Relaxed structures from a DFT study of these cases:
- a Si vacancy with added 2 H near the interface of Si3N4 on Si(001)
- a Si vacancy near the interface of Si3N4 on Si(001)

They can include metastable forms and reference structures, such as a clean host or a free molecule. Learned potentials proposed many of the starting structures, and made any amorphous part.

A periodic cell (H20N72Si162, charge +2), relaxed in r2SCAN:
254
Lattice="11.5491 0 0 0 11.5491 0 0.5542 0.4135 28.1478" pbc="T T T"
N 6.857 3.553 0.014
N 11.394 5.067 0.103
Si 6.565 8.977 0.066
N 6.548 10.664 0.125
H 0.093 6.031 0.293
N 4.036 3.964 0.46
N 4.151 0.253 0.574
Si 9.71 0.472 0.817
Si 9.918 4.577 0.985
Si 9.724 8.482 0.975
Si 2.481 3.486 1.15
Si 5.641 3.812 1.206
Si 2.545 11.537 1.238
Si 2.821 7.725 1.319
Si 5.637 11.432 1.417
Si 5.215 7.834 1.546
Si 9.973 2.378 2.223
Si 2.13 5.667 2.346
Si 9.77 6.399 2.386
Si 5.892 5.808 2.508
Si 9.637 10.206 2.496
Si 5.999 1.926 2.57
Si 2.168 9.633 2.566
Si 2.275 1.815 2.702
Si 5.719 9.678 2.927
Si 8.044 2.143 3.72
Si 0.19 6.036 3.701
Si 0.21 2.127 3.785
Si 7.879 6.03 3.774
Si 0.109 9.855 3.766
Si 3.976 5.75 3.885
Si 7.829 9.821 3.952
Si 4.158 1.909 4.05
Si 3.843 9.707 4.216
Si 0.201 4.081 5.103
Si 7.943 4.051 5.112
Si 0.177 7.894 5.147
Si 0.183 0.193 5.183
Si 7.907 0.242 5.217
Si 7.861 7.857 5.245
Si 4.063 3.901 5.296
Si 3.961 7.668 5.318
Si 4.019 0.092 5.483
Si 9.849 4.005 6.5
Si 9.828 0.127 6.582
Si 2.082 3.985 6.555
Si 6.039 3.987 6.554
Si 2.035 7.797 6.614
Si 5.944 7.791 6.604
Si 9.818 7.803 6.556
Si 6.028 0.14 6.672
Si 2.03 0.155 6.677
Si 9.844 2.091 7.893
Si 9.833 5.875 7.931
Si 9.824 9.717 7.94
Si 2.064 2.1 7.972
Si 5.999 2.095 7.966
Si 2.077 5.874 7.957
Si 5.988 5.875 7.963
Si 2.088 9.719 7.964
Si 5.989 9.71 7.966
Si 4.033 2.084 9.279
Si 7.946 2.075 9.283
Si 11.714 2.078 9.33
Si 0.184 5.849 9.329
Si 7.916 5.846 9.313
Si 4.031 5.878 9.287
Si 0.187 9.677 9.335
Si 4.04 9.709 9.295
Si 7.905 9.674 9.327
Si 4.048 11.665 10.581
Si 7.919 11.674 10.583
Si 11.749 11.652 10.607
Si 7.891 3.941 10.722
Si 4.024 3.979 10.678
Si 11.745 3.97 10.733
Si 7.918 7.736 10.702
Si 11.759 7.74 10.719
Si 4.05 7.774 10.68
Si 9.834 11.616 11.944
Si 2.134 11.663 11.939
Si 5.983 11.684 11.908
Si 5.978 7.687 12.045
Si 5.925 3.898 12.061
Si 2.139 3.966 12.094
Si 9.828 4.001 12.079
Si 2.147 7.727 12.091
Si 9.839 7.716 12.083
Si 6.107 9.735 13.174
Si 9.771 1.986 13.261
Si 9.844 9.711 13.326
Si 2.155 9.754 13.289
Si 5.794 1.944 13.409
Si 2.152 1.981 13.362
Si 5.948 5.757 13.497
Si 2.184 5.824 13.568
Si 9.836 5.857 13.564
Si 4.199 9.738 14.435
Si 7.827 1.95 14.536
Si 11.732 2.015 14.598
Si 7.931 9.664 14.662
Si 11.793 9.704 14.684
Si 7.854 5.769 14.893
Si 11.799 5.881 14.94
Si 3.891 1.85 14.963
Si 4.106 5.654 15.017
Si 4.379 7.886 15.777
Si 11.355 11.676 15.848
Si 7.849 11.646 15.909
Si 7.842 3.684 16.072
Si 11.701 3.794 16.099
Si 7.891 7.79 16.126
Si 0.404 7.925 16.204
Si 4.032 11.276 16.185
Si 3.966 3.636 16.586
Si 2.649 8.574 17.051
H 9.718 9.764 17.13
N 2.854 10.354 17.21
Si 9.648 0.719 17.316
Si 9.777 3.188 17.292
Si 9.851 8.272 17.287
Si 6.033 8.409 17.432
Si 6.057 11.579 17.424
Si 6.149 3.147 17.643
Si 1.76 3.403 17.772
H 1.79 1.031 18.042
N 6.137 10.005 18.189
H 2.826 10.666 18.178
N 6.274 1.474 18.464
N 2.945 7.624 18.494
N 1.468 1.818 18.597
H 6.401 6.48 18.693
N 5.793 7.296 18.74
H 11.747 7.495 18.778
N 9.772 4.055 18.864
N 6.614 4.311 18.917
N 1.287 4.65 18.948
H 6.819 9.949 18.954
N 3.996 5.175 19.418
Si 4.273 6.892 19.397
Si 1.506 7.575 19.42
Si 9.832 11.225 19.437
N 11.087 9.966 19.508
Si 9.733 8.726 19.601
Si 8.192 4.093 19.666
Si 11.287 4.353 19.765
Si 0.652 1.485 20.117
N 8.69 10.104 20.111
Si 6.398 1.699 20.221
Si 5.327 4.322 20.162
Si 2.437 5.05 20.241
N 10.558 0.922 20.294
N 1.884 8.971 20.436
Si 0.892 10.237 20.403
H 9.946 1.659 20.642
N 7.802 2.65 20.617
N 5.073 2.725 20.672
N 0.422 3.035 20.674
N 1.766 6.552 20.723
H 3.964 10.385 20.918
N 9.234 7.806 20.98
N 1.458 11.687 21.012
N 8.363 5.089 21.073
H 6.065 8.668 21.127
N 4.215 7.253 21.175
N 10.935 5.188 21.272
N 5.99 0.61 21.527
Si 2.659 7.851 21.513
N 5.753 5.116 21.642
H 6.512 5.784 21.582
Si 8.304 9.254 21.627
Si 9.548 6.207 21.68
N 3.027 4.502 21.789
N 6.585 9.272 21.761
N 3.967 10.5 21.931
Si 8.264 3.637 21.998
Si 11.215 3.607 22.071
Si 4.895 1.862 22.17
Si 4.286 5.766 22.21
Si 5.691 10.636 22.332
N 3.174 1.684 22.374
N 9.764 2.848 22.378
Si 2.678 11.596 22.359
Si 2.486 3.217 22.826
H 11.56 9.034 22.798
H 10.991 11.748 22.831
N 11.294 8.083 23.047
N 2.39 8.193 23.083
N 0.806 3.124 23.212
N 8.952 9.59 23.23
N 9.286 6.472 23.413
N 7.97 3.867 23.708
N 5.44 2.089 23.823
Si 9.801 8.13 23.849
N 10.885 11.563 23.827
N 8.219 1.002 23.861
Si 9.091 2.479 23.911
N 4.216 6.018 23.909
Si 1.101 7.503 23.912
N 2.105 10.916 23.869
N 6.054 10.879 24.027
N 1.354 5.862 24.074
H 4.442 7.97 24.233
Si 9.213 11.133 24.194
Si 2.678 9.308 24.346
N 3.08 3.607 24.36
Si 6.587 0.939 24.466
H 0.6 5.365 24.548
Si 8.381 5.379 24.489
N 4.31 8.871 24.683
Si 11.984 2.815 24.842
Si 2.82 5.278 24.752
Si 0.777 11.605 24.815
N 7.037 6.358 24.884
Si 5.489 5.699 25.022
N 10.278 2.579 25.06
Si 4.453 2.854 25.071
N 1.403 8.493 25.314
Si 5.564 9.811 25.308
N 1.28 1.551 25.541
N 10.089 8.443 25.56
N 5.229 4.195 25.785
N 11.945 4.157 25.898
N 8.794 10.878 25.859
N 9.11 4.937 26.01
N 6.574 1.062 26.204
N 11.862 10.758 26.165
N 3.915 1.781 26.309
Si 10.306 3.782 26.251
N 6.98 8.881 26.288
Si 11.66 9.076 26.273
Si 8.811 9.267 26.368
N 2.807 5.395 26.489
Si 6.766 7.12 26.455
N 4.73 10.628 26.517
N 5.187 6.57 26.571
Si 7.995 0.426 27.047
Si 5.027 0.682 27.004
Si 2.299 1.763 26.952
H 4.058 10.075 27.032
Si 4.438 5.111 27.076
Si 1.414 4.626 27.168
H 10.255 3.279 27.62
Si 8.577 5.116 27.687
N 7.786 6.616 27.695
Si 11.994 11.105 27.848
N 9.041 1.352 27.912
N 2.051 3.226 27.938
H 3 8.31 28.032
N 11.612 9.266 28.034
N 2.032 11.919 27.994
H 7.76 3.001 28.11
H 8.38 7.341 28.088
N 8.847 9.033 28.072

A periodic cell (H20N72Si162, charge +1, net moment 1 μB), relaxed in r2SCAN:
254
Lattice="11.5491 0 0 0 11.5491 0 0.5542 0.4135 28.1478" pbc="T T T"
N 6.865 3.534 0.029
Si 6.565 8.954 0.045
N 11.405 5.032 0.103
N 6.559 10.643 0.126
H 0.105 5.999 0.273
N 4.04 3.935 0.471
N 4.16 0.226 0.579
Si 9.719 0.462 0.797
Si 9.923 4.564 0.984
Si 9.723 8.474 0.969
Si 2.483 3.459 1.149
Si 5.644 3.799 1.215
Si 2.552 11.518 1.239
Si 2.819 7.721 1.324
Si 5.649 11.415 1.415
Si 5.214 7.832 1.544
Si 9.972 2.371 2.217
Si 2.129 5.66 2.344
Si 9.773 6.395 2.379
Si 5.889 5.807 2.508
Si 9.637 10.207 2.484
Si 5.998 1.917 2.577
Si 2.168 9.631 2.574
Si 2.272 1.802 2.708
Si 5.72 9.674 2.93
Si 8.042 2.157 3.723
Si 0.189 6.051 3.7
Si 0.206 2.143 3.786
Si 7.877 6.047 3.77
Si 0.104 9.877 3.764
Si 3.971 5.766 3.887
Si 7.83 9.842 3.95
Si 4.152 1.924 4.054
Si 3.843 9.727 4.218
Si 0.19 4.102 5.106
Si 7.935 4.074 5.113
Si 0.174 7.921 5.14
Si 0.172 0.216 5.189
Si 7.899 0.264 5.221
Si 7.857 7.88 5.241
Si 4.054 3.921 5.3
Si 3.955 7.692 5.318
Si 4.01 0.114 5.49
Si 9.836 4.047 6.509
Si 9.815 7.85 6.549
Si 9.816 0.168 6.592
Si 2.07 4.021 6.56
Si 6.028 4.022 6.558
Si 2.027 7.839 6.611
Si 5.937 7.83 6.598
Si 2.018 0.193 6.683
Si 6.018 0.175 6.677
Si 9.821 2.137 7.907
Si 9.826 5.935 7.926
Si 9.814 9.76 7.944
Si 2.046 2.141 7.98
Si 5.983 2.134 7.972
Si 2.063 5.921 7.954
Si 5.975 5.922 7.958
Si 5.977 9.749 7.97
Si 2.074 9.759 7.97
Si 4.016 2.139 9.288
Si 7.918 2.131 9.303
Si 11.694 2.136 9.341
Si 4.015 5.943 9.282
Si 7.905 5.931 9.299
Si 11.721 5.917 9.33
Si 7.893 9.73 9.331
Si 11.723 9.733 9.346
Si 4.026 9.762 9.3
Si 4.027 0.17 10.589
Si 7.901 0.172 10.601
Si 11.724 0.163 10.62
Si 7.888 4.04 10.697
Si 11.726 4.044 10.733
Si 4.006 4.052 10.672
Si 4.024 7.834 10.691
Si 7.891 7.808 10.718
Si 11.739 7.804 10.735
Si 2.112 0.186 11.95
Si 5.957 0.203 11.923
Si 5.927 4.061 12.026
Si 9.812 11.663 11.969
Si 2.121 4.061 12.089
Si 9.803 4.062 12.071
Si 2.125 7.81 12.114
Si 5.942 7.787 12.07
Si 9.811 7.773 12.094
Si 6.029 9.822 13.237
Si 2.16 2.079 13.344
Si 5.882 2.106 13.309
Si 9.798 2.053 13.262
Si 2.094 9.84 13.32
Si 9.812 9.754 13.355
Si 5.898 5.882 13.537
Si 2.148 5.909 13.59
Si 9.79 5.905 13.564
Si 7.852 2.017 14.534
Si 4.095 9.931 14.526
Si 11.749 2.055 14.598
Si 7.882 9.703 14.683
Si 11.748 9.732 14.737
Si 4.016 2.18 14.812
Si 7.815 5.831 14.912
Si 11.741 5.909 14.935
Si 4.05 5.881 15.084
Si 4.164 8.146 15.949
Si 7.872 11.699 15.9
Si 11.364 11.731 15.88
Si 4.214 11.745 15.982
Si 7.851 3.737 16.084
Si 11.697 3.826 16.097
Si 7.793 7.838 16.16
Si 11.834 7.907 16.236
Si 3.989 3.814 16.583
H 9.647 9.78 17.104
Si 9.783 3.193 17.298
Si 9.757 8.296 17.322
Si 2.377 8.526 17.34
Si 9.654 0.73 17.36
Si 6.066 11.667 17.433
Si 5.925 8.489 17.47
H 1.953 10.819 17.515
Si 6.161 3.209 17.655
Si 1.79 3.453 17.74
H 2.247 1.169 18.188
N 2.131 10.068 18.176
N 6.114 10.095 18.188
N 6.293 1.529 18.465
N 2.769 7.353 18.544
N 1.613 1.871 18.557
N 5.656 7.335 18.734
H 6.391 6.638 18.828
N 9.788 4.031 18.88
H 11.585 7.239 18.935
H 6.813 10.047 18.94
N 6.632 4.325 18.951
N 1.287 4.64 18.951
Si 4.181 6.798 19.413
N 3.995 5.07 19.453
N 11.149 9.921 19.451
Si 9.952 11.174 19.464
Si 1.367 7.333 19.563
Si 9.838 8.734 19.628
Si 8.21 4.081 19.684
Si 1.286 10.159 19.728
Si 11.31 4.302 19.778
Si 0.798 1.433 20.07
N 8.765 10.101 20.145
N 10.689 0.914 20.247
Si 6.424 1.679 20.236
Si 5.349 4.281 20.202
Si 2.441 4.911 20.3
H 10.059 1.673 20.486
N 1.695 8.763 20.519
N 7.824 2.629 20.623
N 5.098 2.683 20.697
N 0.499 2.988 20.677
N 1.644 11.566 20.726
N 1.745 6.363 20.865
H 4.026 10.262 20.863
N 9.292 7.778 20.985
N 8.378 5.066 21.094
H 6.116 8.623 21.092
N 4.174 7.166 21.182
N 10.935 5.109 21.288
N 6.003 0.558 21.518
Si 2.608 7.758 21.534
H 6.518 5.763 21.61
Si 8.352 9.224 21.615
N 5.773 5.081 21.675
Si 9.579 6.174 21.694
N 6.627 9.221 21.74
N 3.084 4.378 21.829
N 3.996 10.396 21.876
Si 8.293 3.605 22.007
Si 11.243 3.53 22.069
Si 4.883 1.79 22.166
Si 4.285 5.701 22.225
Si 2.658 11.476 22.208
Si 5.706 10.57 22.304
N 3.166 1.578 22.367
N 9.783 2.798 22.385
H 11.598 8.798 22.516
H 11.022 11.585 22.802
Si 2.503 3.11 22.852
N 11.311 7.983 23.048
N 2.421 8.094 23.117
N 0.817 3.052 23.227
N 8.972 9.55 23.237
N 9.282 6.435 23.424
N 7.989 3.82 23.717
N 5.441 2.036 23.819
Si 9.825 8.095 23.839
N 2.092 10.845 23.785
N 10.893 11.537 23.812
N 8.224 0.953 23.857
Si 9.104 2.424 23.91
N 4.218 5.954 23.925
Si 1.112 7.438 23.929
N 6.057 10.826 24.009
N 1.358 5.795 24.098
Si 9.232 11.092 24.184
H 4.436 7.928 24.251
Si 2.673 9.26 24.32
Si 6.591 0.886 24.448
N 3.084 3.533 24.385
H 0.596 5.291 24.545
Si 8.389 5.34 24.488
N 4.306 8.833 24.694
Si 2.824 5.209 24.755
Si 0.804 11.548 24.77
Si 11.983 2.749 24.851
N 7.04 6.311 24.892
Si 5.495 5.647 25.028
N 10.275 2.52 25.079
Si 4.47 2.801 25.076
N 1.411 8.441 25.324
Si 5.563 9.773 25.296
N 1.299 1.491 25.534
N 10.104 8.404 25.559
N 5.242 4.144 25.798
N 11.947 4.09 25.911
N 8.815 10.844 25.859
N 9.117 4.899 26.015
N 11.898 10.719 26.144
N 6.581 1.014 26.192
N 3.929 1.734 26.32
Si 10.305 3.734 26.256
N 6.987 8.846 26.288
Si 11.671 9.041 26.263
Si 8.825 9.231 26.359
N 2.814 5.342 26.495
Si 6.769 7.082 26.453
N 4.751 10.583 26.528
N 5.192 6.525 26.579
Si 2.31 1.72 26.943
Si 5.041 0.638 27.005
H 4.038 10.043 26.999
Si 8.006 11.944 27.035
Si 4.443 5.066 27.078
Si 1.418 4.579 27.168
H 10.25 3.263 27.637
Si 8.585 5.091 27.686
N 7.79 6.59 27.698
Si 12.004 11.08 27.823
N 9.038 1.334 27.905
N 2.058 3.183 27.944
H 2.989 8.316 28.042
N 11.61 9.253 28.029
N 2.042 11.885 27.997
H 7.76 2.98 28.12
H 8.388 7.318 28.079
N 8.848 9.007 28.068

A periodic cell (H20N72Si162), relaxed in r2SCAN:
254
Lattice="11.5491 0 0 0 11.5491 0 0.5542 0.4135 28.1478" pbc="T T T"
N 6.853 3.521 0.027
Si 6.552 8.94 0.032
N 11.396 5.013 0.082
N 6.549 10.628 0.113
H 0.104 5.979 0.252
N 4.032 3.93 0.456
N 4.154 0.216 0.565
Si 9.71 0.453 0.783
Si 9.918 4.553 0.976
Si 9.713 8.463 0.959
Si 2.475 3.452 1.137
Si 5.634 3.797 1.211
Si 2.546 11.514 1.232
Si 2.818 7.724 1.337
Si 5.645 11.412 1.405
Si 5.213 7.832 1.551
Si 9.966 2.366 2.214
Si 2.131 5.663 2.351
Si 9.774 6.389 2.374
Si 5.888 5.807 2.513
Si 9.636 10.203 2.475
Si 5.991 1.918 2.578
Si 2.173 9.64 2.584
Si 2.272 1.805 2.705
Si 5.724 9.681 2.93
Si 8.037 2.172 3.729
Si 0.191 6.065 3.704
Si 0.205 2.157 3.787
Si 7.879 6.058 3.778
Si 0.106 9.892 3.766
Si 3.975 5.78 3.901
Si 7.833 9.857 3.955
Si 4.151 1.944 4.064
Si 3.853 9.743 4.229
Si 0.196 4.119 5.115
Si 7.941 4.091 5.131
Si 0.18 7.938 5.146
Si 0.175 0.235 5.194
Si 7.904 0.281 5.231
Si 4.065 3.942 5.323
Si 3.966 7.711 5.336
Si 7.865 7.898 5.252
Si 4.018 0.134 5.501
Si 9.847 4.075 6.527
Si 9.824 0.196 6.605
Si 2.075 4.05 6.577
Si 6.041 4.058 6.594
Si 2.033 7.865 6.625
Si 5.95 7.856 6.626
Si 9.827 7.879 6.561
Si 2.023 0.219 6.693
Si 6.027 0.206 6.695
Si 9.837 2.166 7.924
Si 9.845 5.97 7.945
Si 2.056 2.169 7.996
Si 6.001 2.163 8.002
Si 2.071 5.955 7.978
Si 6.002 5.963 8.01
Si 2.081 9.79 7.986
Si 5.992 9.783 7.996
Si 9.829 9.79 7.961
Si 4.025 2.177 9.308
Si 7.944 2.167 9.332
Si 4.019 5.993 9.317
Si 4.032 9.808 9.32
Si 11.707 2.169 9.366
Si 7.952 5.986 9.353
Si 11.732 5.962 9.365
Si 0.187 9.776 9.371
Si 7.914 9.773 9.355
Si 4.032 0.214 10.619
Si 7.942 0.208 10.633
Si 11.743 0.203 10.658
Si 4.013 4.092 10.695
Si 7.938 4.081 10.732
Si 4.024 7.895 10.73
Si 11.738 4.08 10.759
Si 7.943 7.877 10.778
Si 11.753 7.856 10.774
Si 5.985 0.238 11.92
Si 2.125 0.24 12
Si 5.955 4.112 12.019
Si 9.846 11.706 12.027
Si 2.124 4.102 12.12
Si 9.843 4.082 12.14
Si 5.96 7.839 12.083
Si 2.124 7.899 12.172
Si 9.867 7.902 12.191
Si 6.071 9.867 13.249
Si 5.942 2.159 13.279
Si 2.164 2.134 13.403
Si 9.873 2.067 13.358
Si 2.087 9.928 13.423
Si 5.89 5.924 13.542
Si 9.958 9.883 13.527
Si 2.148 5.968 13.603
Si 9.799 5.977 13.578
Si 7.876 2.044 14.547
Si 4.142 9.964 14.517
Si 11.79 2.11 14.742
Si 4.099 2.225 14.748
Si 7.928 9.754 14.692
Si 7.806 5.877 14.904
Si 11.742 6.059 14.941
Si 0.321 10.088 15.036
Si 4.037 5.898 15.104
Si 4.155 8.177 15.946
Si 7.867 11.729 15.924
Si 4.189 0.254 15.961
Si 7.808 3.785 16.072
Si 11.618 3.981 16.062
Si 7.779 7.876 16.151
Si 11.845 8.054 16.245
Si 11.765 0.676 16.643
Si 3.954 3.766 16.581
H 2.869 0.353 16.653
H 9.573 9.809 17.156
Si 9.723 3.238 17.281
Si 9.742 8.32 17.306
Si 9.564 0.778 17.395
Si 2.378 8.54 17.357
Si 6.058 11.685 17.389
Si 5.905 8.51 17.468
Si 6.135 3.214 17.647
Si 1.636 3.291 17.64
H 2.513 10.888 17.841
N 0.999 1.605 18.137
N 6.071 10.117 18.18
N 2.189 10.028 18.262
N 6.267 1.54 18.45
N 2.74 7.307 18.521
N 5.634 7.348 18.733
H 6.376 6.659 18.828
N 9.769 4.048 18.871
N 1.313 4.468 18.935
H 11.545 7.109 18.879
H 6.792 10.071 18.912
N 6.63 4.322 18.95
N 4.008 5.048 19.426
Si 4.16 6.779 19.39
N 11.098 9.895 19.4
Si 9.845 11.124 19.438
Si 1.32 7.269 19.512
Si 9.812 8.68 19.61
Si 8.203 4.066 19.681
Si 1.239 10.109 19.715
Si 11.302 4.22 19.751
Si 0.603 1.303 19.924
N 8.701 10.008 20.117
Si 6.41 1.664 20.211
Si 5.355 4.271 20.193
Si 2.457 4.852 20.24
N 10.555 0.776 20.363
N 1.563 8.684 20.517
H 9.94 1.55 20.6
N 7.811 2.606 20.612
N 0.439 2.85 20.602
N 5.094 2.674 20.692
N 1.597 11.551 20.654
N 1.718 6.285 20.8
H 3.998 10.225 20.814
N 9.293 7.72 20.984
H 6.09 8.612 21.049
N 8.375 5.029 21.105
N 4.124 7.141 21.16
N 10.943 5.017 21.272
N 5.986 0.531 21.492
Si 2.539 7.693 21.493
H 6.503 5.76 21.612
Si 8.319 9.161 21.601
N 5.757 5.078 21.667
Si 9.598 6.114 21.69
N 6.59 9.174 21.738
N 3.072 4.343 21.797
N 3.959 10.379 21.824
Si 11.235 3.425 22.018
Si 8.284 3.563 22.001
Si 4.872 1.763 22.143
Si 2.617 11.464 22.14
Si 4.258 5.683 22.2
N 3.156 1.548 22.336
Si 5.672 10.541 22.271
N 9.764 2.743 22.383
H 11.572 8.724 22.456
Si 2.494 3.075 22.818
H 10.989 11.562 22.781
N 11.29 7.941 23.034
N 2.392 8.056 23.081
N 0.809 2.997 23.193
N 8.943 9.504 23.226
N 9.286 6.385 23.422
N 7.978 3.778 23.714
N 2.061 10.822 23.733
N 8.205 0.914 23.846
N 5.426 2.01 23.8
Si 9.807 8.055 23.826
N 10.869 11.503 23.793
Si 9.091 2.383 23.905
N 4.199 5.93 23.905
Si 1.093 7.407 23.912
N 6.026 10.801 23.982
N 1.344 5.764 24.075
H 4.407 7.904 24.228
Si 9.212 11.052 24.165
Si 2.646 9.239 24.267
Si 6.57 0.856 24.427
N 3.068 3.504 24.358
H 0.576 5.251 24.497
Si 8.38 5.298 24.478
Si 2.81 5.178 24.732
N 4.277 8.815 24.661
Si 0.788 11.522 24.74
Si 11.975 2.719 24.824
N 7.032 6.278 24.877
Si 5.48 5.623 25.003
N 10.268 2.485 25.069
Si 4.455 2.776 25.054
N 1.396 8.421 25.297
Si 5.535 9.751 25.27
N 1.291 1.463 25.514
N 10.091 8.377 25.547
N 5.226 4.121 25.776
N 8.804 10.816 25.846
N 11.94 4.059 25.888
N 9.107 4.863 26.01
N 11.897 10.697 26.123
N 6.568 0.984 26.172
Si 10.3 3.7 26.244
Si 11.661 9.021 26.243
N 3.919 1.712 26.302
N 6.972 8.822 26.273
Si 8.813 9.205 26.346
Si 6.757 7.058 26.433
N 2.802 5.317 26.472
N 4.737 10.559 26.514
N 5.178 6.505 26.554
Si 2.3 1.698 26.926
Si 5.03 0.614 26.99
H 4.011 10.025 26.973
Si 7.996 11.922 27.018
Si 1.407 4.555 27.147
Si 4.431 5.047 27.057
H 10.262 3.247 27.633
Si 8.578 5.071 27.677
N 7.78 6.568 27.679
Si 11.995 11.065 27.803
N 9.026 1.317 27.888
N 2.052 3.165 27.93
N 11.596 9.239 28.011
N 2.035 11.869 27.989
H 7.744 2.966 28.121
H 8.367 7.301 28.068
H 2.987 8.322 28.055
N 8.835 8.987 28.058
